Simulation summary

compound, symmetry, system, method, remark, axial hyperfine parameter b of ⁹¹Zr (defined by A∥ = a + 2b) [MHz]
HZO, "Pc, #7", "Ge-on-Hf substitution (Ge(Hf)), polar orthorhombic phase, Hf and Zr in alternate (001) planes, charge +1, spin 1/2, about C1 symmetry, nucleus: Zr with 7 O at 2.01 to 2.39 Å, 2.39 Å from the atom with the most spin", DD-PBE0 on HSE06 geometries, the isotropic part lacks core polarization, -0.45
m-zirconia, -, "Cu-on-Zr substitution (Cu(Zr)), charge 0, spin 1/2, about C1 symmetry, nucleus: Zr with 7 O at 2.08 to 2.18 Å, 2.08 Å from the atom with the most spin", DD-PBE0 on HSE06 geometries, hardly checked against measurements for such a metal; the isotropic part lacks core polarization, -0.46